Computed values

K2I3Cl (space group P-1) by PET-OMAD-S (machine-learned potential) => Voigt–Reuss–Hill shear modulus 3.72 GPa, Young's modulus (Voigt–Reuss–Hill average) 9.75 GPa, highest Gamma-point phonon wavenumber of the calculated cell 212.3 1/cm, νH 0.311, longitudinal sound velocity vl (polycrystalline) 2.075 km/s, transverse sound velocity vt of the polycrystalline aggregate 1.087 km/s
La2TeS (space group P63/mmc) by PET-MAD-S 1.6 (machine-learned potential) => Voigt–Reuss–Hill shear modulus 27.48 GPa, Young's modulus (Voigt–Reuss–Hill average) 72.42 GPa, c11 86.77 GPa, c12 48.30 GPa, c13 56.51 GPa, c33 106.9 GPa
Ag2GaBSe4 (space group I-4) by PBEsol => Voigt–Reuss–Hill shear modulus 16.10 GPa, Young's modulus (Voigt–Reuss–Hill average) 44.87 GPa, c11 95.88 GPa, c12 61.76 GPa, c13 59.95 GPa
Ga2TaBiO8 (space group Cmmm) by PBEsol => Voigt–Reuss–Hill shear modulus 88.90 GPa, Young's modulus (Voigt–Reuss–Hill average) 231.1 GPa, νH 0.300, longitudinal sound velocity vl (polycrystalline) 6.227 km/s, transverse sound velocity vt of the polycrystalline aggregate 3.329 km/s
half-Heusler LiCaP (space group F-43m) by PBEsol => Voigt–Reuss–Hill shear modulus 20.18 GPa, Young's modulus (Voigt–Reuss–Hill average) 52.52 GPa, c11 87.22 GPa, c12 22.53 GPa, c44 14.57 GPa
NbMo2Ru9 (space group P-3m1) by SevenNet-0 (machine-learned potential) => Voigt–Reuss–Hill shear modulus 41.69 GPa, Young's modulus (Voigt–Reuss–Hill average) 119.0 GPa, highest Gamma-point phonon wavenumber of the calculated cell 219.8 1/cm, excess enthalpy over a mechanical mixture of Pm-3m NbRu3 and Pm-3m MoRu3 3.713 meV atom⁻¹, νH 0.427, longitudinal sound velocity vl (polycrystalline) 5.379 km/s
Hf4CN3 (space group Amm2) by SevenNet-l3i5 (machine-learned potential) => Voigt–Reuss–Hill shear modulus 68.59 GPa, Young's modulus (Voigt–Reuss–Hill average) 187.9 GPa, νH 0.369, longitudinal sound velocity vl (polycrystalline) 5.088 km/s, transverse sound velocity vt of the polycrystalline aggregate 2.316 km/s, Debye temperature from elastic wave velocities 335.2 K
Sr2AuN (space group R3m) by PBEsol => Voigt–Reuss–Hill shear modulus 24.50 GPa, Young's modulus (Voigt–Reuss–Hill average) 63.04 GPa, c11 76.01 GPa, c12 35.34 GPa, c13 31.98 GPa
Nb2MoZn (space group P4/mmm) by MACE-MPA-0 (machine-learned potential) => Voigt–Reuss–Hill shear modulus 63.32 GPa, Young's modulus (Voigt–Reuss–Hill average) 169.1 GPa, c11 272.6 GPa, c12 140.2 GPa, c13 117.9 GPa, c33 244.0 GPa
CsK3AuCl3 (space group Pm-3m) by MACE-MPA-0 (machine-learned potential) => Voigt–Reuss–Hill shear modulus 6.40 GPa, Young's modulus (Voigt–Reuss–Hill average) 17.04 GPa, c11 34.01 GPa, c12 8.22 GPa, c44 3.84 GPa, highest Gamma-point phonon wavenumber of the calculated cell 155.2 1/cm
CdZnHg2Se3Te (space group Cm) by Stillinger-Weber (force field) => Voigt–Reuss–Hill shear modulus 22.34 GPa, Young's modulus (Voigt–Reuss–Hill average) 58.87 GPa, highest Gamma-point phonon wavenumber of the calculated cell 294.3 1/cm, excess enthalpy over a mechanical mixture of Cm CdZn3Se3Te and Cm CdHg3Se3Te 5.533 meV atom⁻¹, νH 0.318, longitudinal sound velocity vl (polycrystalline) 3.459 km/s
CsGeSb (space group P3m1) by PET-MAD-S 1.6+D3(BJ) (machine-learned potential) => Voigt–Reuss–Hill shear modulus 16.06 GPa, Young's modulus (Voigt–Reuss–Hill average) 39.63 GPa, c11 46.61 GPa, c12 7.90 GPa, c13 17.92 GPa, c33 43.07 GPa
BaIrZnIn (space group R3m) by PET-OMAD-S (machine-learned potential) => Voigt–Reuss–Hill shear modulus 16.06 GPa, Young's modulus (Voigt–Reuss–Hill average) 43.89 GPa, c11 92.51 GPa, c12 60.34 GPa, c13 34.76 GPa, c33 66.65 GPa
TiRuFeGe (space group F-43m) by WC => Voigt–Reuss–Hill shear modulus 117.6 GPa, Young's modulus (Voigt–Reuss–Hill average) 303.1 GPa, c11 402.5 GPa, c12 156.5 GPa, c44 114.2 GPa, νH 0.288
aluminium arsenate (space group F-43m) by PBEsol => Voigt–Reuss–Hill shear modulus 31.26 GPa, Young's modulus (Voigt–Reuss–Hill average) 85.45 GPa, c11 128.5 GPa, c12 95.86 GPa, c44 48.27 GPa
NbPdGe (space group P63/mmc) by SevenNet-0 (machine-learned potential) => Voigt–Reuss–Hill shear modulus 40.24 GPa, Young's modulus (Voigt–Reuss–Hill average) 112.4 GPa, c11 240.6 GPa, c12 168.5 GPa, c13 141.2 GPa, c33 243.1 GPa